DFT results

Q: What does DFT-PBEsol give for TiV5C4 in P4/m, no. 83?
A: The compression modulus is 291 GPa.